First-principles data

Task: estimate the RPBE ΔSCF on r2SCAN+rVV10 geometries result for a surface Rh atom (bonded to H and 9 Rh; level with the adsorbate-free surface's top heavy atom; one of 2 alike) beside reacted B2H6 (split into B2H5 (on Rh) and H (on Rh)) on adsorbate-free Rh (111) facet (adsorbed at an areal density of 1.01/nm²) (remark: its lab check passed, but had no case like this; other products may be lower).
Answer: rhodium 3d5/2 electron binding energy below the Fermi level after calibration against a single experimental peak 306.80 eV and Rh 3d5/2 core-level shift with respect to the substrate line -0.42 eV